rev-vdW-DF2 run on the reaction Mo(OH)Cl3* → MoOCl3* + H* on Mo(110) finished: dTS(O-H), breaking bond = 1.21 Å, imaginary frequency of the transition state (magnitude, rigid slab) = 1262 1/cm, net Bader charge of the adsorbate at the transition state = -1.86 e, ΔE_ZPE‡ for the forward reaction = -0.18 eV